{"compound": "rhombohedral NpLi7O6", "space_group": "R3, no. 146", "method": "DFT-r2SCAN", "hole mass (in the ab plane) [m_e]": 14}
{"compound": "hexagonal NH4Cl", "space_group": "P63mc, no. 186", "method": "r2SCAN+rVV10", "hole mass (in the ab plane) [m_e]": 35}
{"compound": "monoclinic RbFr4P4", "space_group": "Cm, no. 8", "method": "r2SCAN+rVV10", "hole mass (at 2° from c) [m_e]": 0.65, "hole mass (along b) [m_e]": 2.9, "hole mass (at 2° from the normal to the bc plane) [m_e]": 42}
{"compound": "BaBe(AsO4)F", "space_group": "Cc", "method": "DFT-r2SCAN", "hole mass (at 2° from the normal to the bc plane) [m_e]": 9.1, "hole mass (along b) [m_e]": 11, "hole mass (at 2° from c) [m_e]": 18}